Calculated properties

With DFT (r2SCAN), we obtain for calcium manganese iron germanide (CaMnFeGe2) in P4/nmm, #129 a largest atomic moment of 3.65 μB, a magnetisation of 0.00 T, a size of the spin polarisation at Fermi level of 0.00 % and a lead of parallel spins over the best other order of -109 meV per magnetic atom.

With DFT (r2SCAN), we obtain for CaCu3Co4O12 in Im-3 (remark: the magnetic order is undecided) a largest atomic moment of 0.16 μB, a magnetisation of 0.07 T and a size of the spin polarisation at Fermi level of 97 %.

With DFT (r2SCAN), we obtain for strontium manganese oxide (Sr7Mn4O13) in P21/c, #14 a largest atomic moment of 2.94 μB, a magnetisation of 0.00 T and a lead of parallel spins over the best other order of -161 meV per magnetic atom.

Calculations on CoGa2Al in Cmcm with DFT (r2SCAN) yield a largest atomic moment of 0.65 μB, a magnetisation of 0.00 T, a size of the spin polarisation at Fermi level of 0.00 % and a lead of parallel spins over the best other order of -9 meV per magnetic atom.

Calculations on scandium niobium silicide (ScNbSi) in P4/nmm, #129 with DFT (r2SCAN) (remark: the magnetic order is undecided) yield a largest atomic moment of 0.25 μB, a magnetisation of 0.12 T, a size of the spin polarisation at Fermi level of 16 % and a lead of parallel spins over the best other order of 3 meV per magnetic atom.

Calculations on TiSeBr in P21/m, #11 with r²SCAN+rVV10 yield a largest atomic moment of 0.72 μB, a magnetisation of 0.00 T, a size of the spin polarisation at Fermi level of 0.00 % and a lead of parallel spins over the best other order of -25 meV per magnetic atom.

Calculations on lanthanum iron carbide (La2FeC) in Immm, #71 with DFT (r2SCAN) yield a largest atomic moment of 2.13 μB, a magnetisation of 0.00 T, a size of the spin polarisation at Fermi level of 0.00 % and a lead of parallel spins over the best other order of -224 meV per magnetic atom.

Calculations on Pb2Mn3O8 in R-3m with r²SCAN+rVV10 yield a largest atomic moment of 2.51 μB, a magnetisation of 0.00 T and a lead of parallel spins over the best other order of -1 meV per magnetic atom.

With r²SCAN+rVV10, we obtain for uranium niobium carbide (U3NbC4) in P2/c, #13 a largest atomic moment of 1.34 μB, a magnetisation of 0.00 T, a size of the spin polarisation at Fermi level of 0.00 % and a lead of parallel spins over the best other order of -6 meV per magnetic atom.

Calculations on iron niobium telluride (FeNbTe3) in P21/m, #11 with r²SCAN+rVV10 yield a largest atomic moment of 2.85 μB, a magnetisation of 0.00 T, a size of the spin polarisation at Fermi level of 0.00 % and a lead of parallel spins over the best other order of -80 meV per magnetic atom.

Calculations on Mn3In2Cl8 in C2/m with r²SCAN+U+rVV10 yield a largest atomic moment of 4.48 μB, a magnetisation of 0.00 T and a lead of parallel spins over the best other order of -1 meV per magnetic atom.

Calculations on calcium iron oxide (Ca2Fe7O11) in C2/m, #12 with r²SCAN+U yield a largest atomic moment of 3.88 μB, a magnetisation of 0.00 T and a lead of parallel spins over the best other order of -89 meV per magnetic atom.

With DFT (r2SCAN), we obtain for CrIrO4 in I41md (remark: the magnetic order is undecided) a largest atomic moment of 2.01 μB, a magnetisation of 0.21 T, a size of the spin polarisation at Fermi level of 1 % and a lead of parallel spins over the best other order of 2 meV per magnetic atom.

With DFT (r2SCAN), we obtain for nickel gallium oxide (NiGaO3) in P-1, #2 (remark: the magnetic order is undecided) a largest atomic moment of 0.87 μB, a magnetisation of 0.00 T and a lead of parallel spins over the best other order of -1 meV per magnetic atom.

Calculations on FeCoNi3 in Cm with DFT (r2SCAN) yield a largest atomic moment of 3.04 μB, a magnetisation of 1.48 T, a size of the spin polarisation at Fermi level of 57 % and a lead of parallel spins over the best other order of 90 meV per magnetic atom.

Calculations on the Ta-Fe compound Ta8Fe in R-3, #148 with DFT (r2SCAN) yield a largest atomic moment of 1.71 μB, a magnetisation of 0.00 T, a size of the spin polarisation at Fermi level of 0.00 % and a lead of parallel spins over the best other order of -24 meV per magnetic atom.